We ran r²SCAN on the (010) surface plane of Hg₂Zn₃Se₃Te₂ (space group Cm) (4.2 Å film) and found that its CBM depth below vacuum is 3.59 eV.